1. a-Ga2O3, reaction Ga-O + H2 → Ga-H + H-O of one molecule with one Ga-O bond, product state for one 1.79 Å Ga–O bond chosen for a low-energy transition state, attacked Ga bonded to 4 O, leaving O bonded to 2 Ga with a bond angle of 103°: r2SCAN+rVV10 (remark: a learned potential made the glass; other bonds change too; reducing the cations instead may be far more favourable) Bader charge on the attacked Ga atom 1.70 e, net Bader charge on the departing O -1.29 e, atoms-in-molecules (AIM) net charge of the molecule's attacking hydrogen -0.34 e, Bader charge q(H) of the transferred atom 0.64 e